formula  space group  functional  clamped-ion permittivity ε_∞ computed with the r2SCAN functional  expt.
B4 MgSe  -  r²SCAN  4.24  MgSe (rock-salt, Fm-3m): electronic permittivity = 5.95
orthorhombic MgSiN2  #33  r²SCAN  4.07  -